Calculations on an isolated neutral Mg–W atom pair (lowest-lying state found, measured from the free-atom dissociation limit) with scalar-relativistic MP2 (remark: not checked against measurements; lacks spin-orbit coupling, which matters here; less sure, as one determinant describes the pair poorly) yield an interaction energy ΔE$_{int}$ at 0.9 Å of 164.1 eV.

Calculations on a system of two uncharged Cl atoms in free space (lowest-lying state found, measured from the free-atom dissociation limit) with scalar-relativistic CCSD(T) (remark: not checked against measurements) yield an interaction energy ΔE$_{int}$ at 0.35 Å of 1824.0 eV, an interaction energy ΔE$_{int}$ at 0.4 Å of 1291.8 eV, an interaction energy ΔE$_{int}$ at 0.45 Å of 939.9 eV, an interaction energy ΔE$_{int}$ at 0.5 Å of 704.3 eV, an interaction energy ΔE$_{int}$ at 0.6 Å of 427.0 eV and an interaction energy ΔE$_{int}$ at 0.7 Å of 279.9 eV.